Simulation summary

compound	symmetry	theory	ΔE_mix vs. Pm Ga₃AlP₃As and Pm Ga₃AlN₃As [meV per atom]
monoclinic AlGa₃P₂NAs	#6	rMS-RPBEl	105.5